{"formula": "Pd3Rh3Sc5Y", "sg": "Imm2, no. 44", "xc": "PET-MAD-S 1.6 (machine-learned potential)", "K_0 [GPa]": 115}